compound  symmetry  theory  CIE 1976 lightness  a* value  CIELAB yellow-blue coordinate b*  chroma in the CIE L*a*b* colour space
simple hexagonal Sn  -  DFT-r2SCAN  94  -2  -2  2
V2MnCoIr2Ga2  P-4m2  DFT-r2SCAN  76  -1  -3  4
RuSe2  C2/m  r2SCAN+rVV10  74  -2  0.00  2
HfZrCo2  Fm-3m  DFT-r2SCAN  72  2  -5  6
SnBiSb2  P4/mmm  r2SCAN+rVV10  96  0.00  -1  1
La7Ga3N2  Cmmm  DFT-r2SCAN  80  0.00  6  6
BaMg4Ag2  R-3m  DFT-r2SCAN  90  -2  0.00  2
Cu5Sn  Cmmm  DFT-r2SCAN  82  9  7  12